Computed values

At the r2SCAN+rVV10 level, CsHf6Te2Se2 (P4mm, #99) shows a calculated density of 8.91 g/cm3, an E_compound − E_competing phases of 41 meV per atom, a cohesive energy of 5.59 eV/atom and an electronic DOS g(E_F) of 0.43 per eV per atom.

At the r2SCAN+rVV10 level, SrLa2Y4NiBi5S2 (R3m, #160) shows a formation energy from the elements of -1.40 eV/atom.

At the G0W0@r2SCAN (with r2SCAN's spin-orbit coupling added) level, HgBe3Te4 (I-42m) shows a calculated E_g,dir − E_g (G0W0+SOC) of 0.37 eV.

At the r2SCAN+rVV10, without spin-orbit coupling, at 300 K level, BaPbS2 (Amm2, #38) shows a m*_DOS,e of 1.27 m_e and a hole density-of-states effective mass of 0.91 m_e.

According to r2SCAN+rVV10, Ni7AuGa16S32 (C2/m, #12) has a net magnetic moment μ of 0.00 μ_B/atom.

At the PBE0 level, Li2Y2ScAlP2N8 (P-4, #81) shows a formation energy from the elements of -1.23 eV/atom.

According to r2SCAN+rVV10, a (001) slab of Cd7(BF4)2S6 (P-4, #81) (remark: the crystal distorts in a learned potential) has an IE (semilocal DFT) of 9.99 eV and an electron affinity χ from a semilocal functional of 8.19 eV.

At the r2SCAN level, ZrCo2Si2 (Pbcm) shows a formation energy from the elements of -0.61 eV/atom.

According to PBEsol, W2Os3Ir3 (P21/m) has a cell volume per atom of 14.3 Å^3/atom.

At the r2SCAN+rVV10 level, a (10-1) slab of GdIn7Se20 (P21, #4) shows a surface formation energy of 0.18 J m-2.

According to r2SCAN, the (110) surface of Ta2WAu (P4/nmm) (remark: on (110), with the saddle 0.55 eV below the gas) has an E_a(H2O(g) dissociative adsorption, r2SCAN) of 0.00 eV.

At the r2SCAN level, Mn3Ga2Al (Cmmm, #65) shows a calculated density of 6.52 g/cm3, an E_compound − E_competing phases of -1 meV per atom, a cohesive energy of 3.43 eV/atom and an electronic DOS g(E_F) of 0.34 per eV per atom.